[optB88-vdW] TiPtS₂Se₂ (No. 12) (remark: doubtful: it includes the strain energy of another functional's geometry): energy of formation = -0.8 eV per atom
[PBEsol] Mg2Cd2SeTe3 (Fmm2): energy of formation = -0.7 eV per atom
[rev-vdW-DF2] NiSe (P63mc): energy of formation = -0.2 eV per atom [lab value: NiSe (phase not stated): formation enthalpy = -0.306 eV/atom (298 K)]
[PBE] Au₂ScGaO₄ (No. 164): energy of formation = -1.7 eV per atom
[MACE-MPA-0 (machine-learned potential)] VReS₃Se (No. 156) (remark: doubtful: it includes the strain energy of another functional's geometry): energy of formation = -0.5 eV per atom
[PBE] CuCo₂Pd (No. 99): energy of formation = 0.0 eV per atom
[PW91] MnAl (manganese aluminum) (No. 221) (remark: not the ground state; doubtful: it includes the strain energy of another functional's geometry): energy of formation = -0.1 eV per atom [lab value: MnAl (phase not stated): formation enthalpy = -43.4 kJ/mol, or -0.225 eV/atom]
[PBE] CsLuSeTe (No. 25): energy of formation = -1.3 eV per atom
[PBEsol] NbWS₄ (No. 65): energy of formation = -0.7 eV per atom
[PBE] TiNbGe₄ (No. 22): energy of formation = -0.4 eV per atom
[PBEsol] PtCu (Cmmm) (remark: doubtful: it includes the strain energy of another functional's geometry): energy of formation = -0.1 eV per atom
[PET-OMat-S (machine-learned potential)] SiNbAlC (No. 164): energy of formation = 0.0 eV per atom
[PBEsol] ordered In₀.₅Ga₀.₅AlS₃ (No. 8) (remark: doubtful: it includes the strain energy of another functional's geometry): energy of formation = -0.8 eV per atom
[PBE+D3(BJ)] VReSe₄ (No. 187): energy of formation = -0.4 eV per atom
[r2SCAN] PdPt₃ (No. 221): energy of formation = 0.0 eV per atom
[r2SCAN+D3(BJ)] Al2NP (P3m1) (remark: doubtful: it includes the strain energy of another functional's geometry): energy of formation = -0.8 eV per atom
[PBE] GeAl2 (P-3m1): energy of formation = 0.1 eV per atom
[MACE-MPA-0 (machine-learned potential)] Ta₂VC₃ (No. 71): energy of formation = -0.6 eV per atom
[rSCAN] ordered Sn₀.₀₆₂₅Ge₀.₀₆₂₅Si₀.₈₇₅ (No. 111) (remark: doubtful: it includes the strain energy of another functional's geometry): energy of formation = 0.0 eV per atom
[rSCAN] HfSi₂C₃ (No. 44) (remark: doubtful: it includes the strain energy of another functional's geometry): energy of formation = 0.3 eV per atom
[PW91] δ1-molybdenum mononitride: energy of formation = -0.4 eV per atom [lab value: MoN (phase not stated): formation enthalpy = -70 kJ/mol]
[PBEsol] BaSc2ZrO6 (I-42m): energy of formation = -3.3 eV per atom
[PBEsol] Hf₂ZrSiO₈ (No. 21): energy of formation = -3.3 eV per atom
[PBEsol] Y₂ZrO₅ (No. 62): energy of formation = -3.6 eV per atom
[r2SCAN] TiMoN (No. 119): energy of formation = -0.9 eV per atom
[PBEsol] YGa₃B₃ (No. 160): energy of formation = 0.2 eV per atom
[PBEsol] TaVO₅ (No. 10): energy of formation = -2.4 eV per atom
[PET-OMAD-S (machine-learned potential)] ordered Ta₀.₂Nb₀.₈P (No. 187): energy of formation = -1.1 eV per atom
[WC] Sc₄In₃N₇ (No. 166), R3̄m atomic arrangement with 43% mixed pairs: energy of formation = -1.3 eV per atom
[RPBE] fluorite magnesium fluoride (No. 225): energy of formation = -3.2 eV per atom [lab value: MgF2 (P42/mnm): formation enthalpy = -1123.4 kJ/mol (298 K)]
[MACE-MPA-0 (machine-learned potential)] KRbPb2O3 (R-3m): energy of formation = -1.3 eV per atom
[LDA] AgNi₅Sn₂ (No. 6): energy of formation = -0.1 eV per atom